crystal; symmetry; case; functional; remark; result
FeGaAl; I4mm; -; RPA@PBEsol; doubtful: it includes the strain energy of another functional's geometry; formation energy from the elements -0.22 eV per atom
platinum nickel sulfide (PtNi3S6); R32; -; r2SCAN; -; "density 6.027 g/cc; nearest-neighbor distance averaged over all atoms 2.308 Å; a-axis length 5.873 Å; c 31.19 Å"
SrPbSCl2; P2/m; -; rVV10; -; effective mass of electrons 0.55 mₑ
Ti-Ir-Co compound Ti2IrCo; R-3m; -; PBEsol+SOC; -; magnetic moment 0.00 μB/atom
Y4GeSe3; P2/c; on the lattice of Sc4GeSe3; PBEsol; -; electronic density of states near the Fermi level (within about 0.4 eV) 0.292 states/eV per atom
KAuTeSe2; C2/c; -; PBEsol; -; "density 6.030 g/cc; nearest-neighbor distance averaged over all atoms 2.643 Å; a-axis length 6.725 Å; unit-cell parameter b 11.62 Å; c 7.527 Å; β (conventional cell) 102.5 °"
Eu-Ti-Fe compound EuTi4Fe8; I4/mmm; -; PBE+U; -; magnetic moment 0.22 μB/atom
Hf6NO; P-3; -; LAK; doubtful: it includes the strain energy of another functional's geometry; formation energy from the elements -1.23 eV per atom
hexagonal GeSb4Te7; -; -; B1WC; -; calculated direct gap E_g,dir 0.799 eV
Hf3SnSe7Te; P3m1; +0.8% biaxial strain in the (0001) plane; LDA; doubtful: the average over energy may be far from the value at the Fermi level itself, and can even change the other way; electronic density of states near the Fermi level (within about 0.4 eV) 0.174 states/eV per atom
Sr-Ru-Ga compound SrRu2Ga2; I4/mmm; -; PBEsol; -; volume 18.6 Å3/atom
nickel platinum silicide (Ni3Pt5Si4); I-42m; I-42m order with 75% unlike pairs; optPBE-vdW; -; volume 14.8 Å3/atom